Calculated properties

Tl2MgCl4 in I4/mmm by r2SCAN+rVV10 => highest value of the Brillouin figure n⁷p²/(ρv) 698.6 10⁻⁹ m² s/kg, dn_avg/dP 24.77 10⁻³ per GPa, highest AO figure of merit for longitudinal acoustic waves 38.3 10⁻¹⁵ s³/kg
YSnSbO6 in Pna21 by hybrid DFT (HSE06) => magnetization M 0.00 μ_B/atom
CaRhN in P42/mmc by DFT (r2SCAN) => r2SCAN square-wire resistivity ρ (w = 8 nm, T = 300 K) 11.9 uOhm cm
NaHgSbSe3 in P213 by r2SCAN+rVV10 => E_f -0.53 eV per atom